Computed values

r²SCAN gives Ni3Ge2 (space group Pnma) a N(EF) of 0.56 per eV per atom.

r2SCAN+U predicts that SnMoF6 (space group P-1) has an occupation n_5s per Sn atom of 1.9, a tin 5s band centre (filled states only, valence band top at zero) of -3.36 eV, an occupation n_5p per Sn atom of 0.6, a tin 5p band centre (filled states only, valence band top at zero) of -5.30 eV, an occupation n_4d per Mo atom of 3.4 and a molybdenum 4d band centre (filled states only, valence band top at zero) of -3.95 eV.

r²SCAN predicts that V12Ga3Sn (space group Pmmm) has a zz component of the Sn electric-field-gradient tensor in its principal axis system of 1.93 ×10²¹ V/m² and a tin electric field gradient (EFG) asymmetry parameter of 0.73.

r²SCAN predicts that BaPt3P (space group P4/nmm) has a real part of the dielectric function at 633 nm of 2.1 and an imaginary part of the dielectric function at 633 nm of 22.

r²SCAN gives TaNi9As2 (space group P4/mmm) a μ_0M_s of 0.16 T and a spin polarisation at the Fermi level of 11 %.

r2SCAN shifted to the HSE06 gap predicts that Ba3GeO4 (space group Pmn21) has a refractive index along the a axis at 589 nm of 2.21, a refractive index at 589 nm for light polarized along b of 2.02 and a refractive index nc at 589 nm of 2.02.

r²SCAN predicts that NdAuAl (space group Pnma) has an average Bader volume of Nd of 20.5 Å3, an average Bader volume of Au of 33.1 Å3 and an average Bader volume of Al of 13.0 Å3.

r²SCAN predicts that Sr3CuAu3 (space group C2/m) has an average Bader volume of Sr of 20.6 Å3, an average Bader volume of Cu of 20.9 Å3 and an average Bader volume of Au of 35.7 Å3.

r²SCAN predicts that ThRu4B4 (space group I41/acd) has a V/N of 11.9 Å3/atom.

r²SCAN gives K4As2O5 (space group Cm) an effective electron mass at 8° to the [101] direction of 0.85 m_e, an electron effective mass along [010] of 3.0 m_e and an effective electron mass at 21° to the [10−1] direction of 6.0 m_e.

r2SCAN+SOC gives KZnCrF6 (space group P-31c) a MCA constant of 0.021 MJ/m³, a MAE of 0.018 meV per magnetic atom and a μ₀M_spin of 0.26 T.

r²SCAN predicts that CuSn2 (space group I4/mcm) has an absorption cross section per particle volume (C_abs/V) for a small sphere immersed in water, 400 to 700 nm of 6.4 μm²/μm³ and an absorption cross section per particle volume (C_abs/V) for a small sphere immersed in water, 700 to 1350 nm of 1.8 μm²/μm³.

r2SCAN+rVV10 predicts that C20H28Cd3N2O20 (space group P-1) has a ratio of bulk modulus to shear modulus of 2.19, a longitudinal wave velocity of 4.66 km/s, a transverse elastic wave velocity vt of 2.48 km/s, a Debye-averaged speed of sound of 2.77 km/s, a characteristic Debye temperature Θ of 395 K and a κph,min of 1.2 W/m·K.

r²SCAN gives antiperovskite Gd3AlC an optical reflectivity R at 450 nm of 43 %, an optical reflectivity R at 550 nm of 48 %, an optical reflectivity R at 633 nm of 47 % and an optical reflectivity R at 650 nm of 47 %.

r2SCAN+rVV10 predicts that CsSb4O6Cl (space group P6/mmm) has a density-of-states mass of conduction electrons of 1.6 m_e, an effective conduction band density of states (300 K) of 5.3e+19 cm^-3, an energy distance from the lowest conduction band to the next of 1.32 eV, a hole effective mass of 2.3 m_e, a valence band DOS mass of 6.7 m_e and an effective density of states in the valence band at 300 K of 4.3e+20 cm^-3.

HSE predicts that Ba2Ge2Te5 (space group Pna21) has a computed energy band gap of 1.35 eV.